DFT results

According to r2SCAN+rVV10, MnNa6Se4 (P63mc, no. 186) (T/K = 300) has a cubic forces at classical thermal displacements percent of harmonic of 26, a four phonon percent of heat carrying phonons scattering of 14 and a tunnelling percent of conductivity of 24.
According to DFT (r2SCAN), K2Mo2O7 (P-1) (at 300 K) has a cubic forces at classical thermal displacements percent of harmonic of 15, a four phonon percent of heat carrying phonons scattering of 22 and a tunnelling percent of conductivity of 38.
According to r2SCAN+U, GaCoCuF6 (P-31c, no. 163) (T/K = 300) has a cubic forces at classical thermal displacements percent of harmonic of 21, a four phonon percent of heat carrying phonons scattering of 20 and a tunnelling percent of conductivity of 32.
According to r2SCAN+rVV10, Ba4Ga4SnSe12 (P-421c) (at 600 K) has a cubic forces at classical thermal displacements percent of harmonic of 27, a four phonon percent of heat carrying phonons scattering of 17 and a tunnelling percent of conductivity of 40.